crystal; symmetry; case; method; remark; result
4H-silicon carbide; #186; magnesium–carbon complex (Mg_Si–C_Si), first defect on the hexagonal (h) and second on the cubic (k) Si site, net magnetic moment 3 μB when the charge is +1 and 2 μB when it is 0; hybrid DFT (HSE06); "the spin is unsure; such energies were too low in their lab check"; "vertical emission energy if radiative (electron capture at charge +1) 2.49 eV; vertical photoionization energy (electron release from charge 0) 3.13 eV; vertical photoionization energy (hole release from charge +1) 0.65 eV"
LaF3(0001) facet; -; ligand transfer F* + Al(C2H5)3 → C2H5* + AlF(C2H5)2, which hands C2H5 to a top La atom (originally bonded to 9 F), 1.33 nm² surface cell; transition-state theory on rev-vdW-DF2//r2SCAN+rVV10; "r2SCAN+rVV10 missed its lab check on barriers; a higher saddle may lie on the way; a lower path may exist; the products lie above the transition state"; "log10 of the rate constant of crossing the barrier in s⁻¹ (from the adsorbed state, 150 °C) -5.7; log10 of the rate constant of crossing the barrier in s⁻¹ (from the adsorbed state, 250 °C) -2.2; log10 of the rate constant of crossing the barrier in s⁻¹ (from the adsorbed state, 350 °C) 0.1"
Sc,Cl-codoped polar orthorhombic Hf0.5Zr0.5O2 (Pca2₁) with Sc on 6.25% of cation sites and Cl on 3.12% of anion sites; -; unstressed, one Hf15Zr15Sc2O62Cl2 SQS, uniform polarization inversion, polar → tetragonal → reversed polar; DFT (PBEsol); "the same calculation in r2SCAN+rVV10 missed its lab check; the tetragonal structure is distorted; real films switch at far lower fields"; "intrinsic coercive field from the path's steepest slope (forward) 18.3 MV/cm; intrinsic coercive field from the path's steepest slope (backward) 15.0 MV/cm"
vacuum-separated HfO2 (111) slab containing 10 cation planes and constructed from the non-centrosymmetric orthorhombic structure (space group Pca2_1); -; polar direction c, 45 Å² surface cell with 1 F⁻ attached to the positive face and 1 O exchanged for F on the negative face; PBEsol on r2SCAN+rVV10 geometries; not checked against measurements; "surface energy (mean of both faces, relative to the crystal and free HF and H2O at 0 K) 0.8 J/m2; energy relative to the bulk monoclinic (P21/c) phase and free HF and H2O at 0 K 178.7 meV per cation; energy of the crystal that it was cut from relative to the bulk monoclinic (P21/c) phase 60.0 meV per cation; energy change from the bare film (per pair of charges put on the faces, taking up HF and giving off H2O, negative if favorable) -4.253 eV; vacuum level at the polarization's positive face minus that at its negative face 0.87 eV"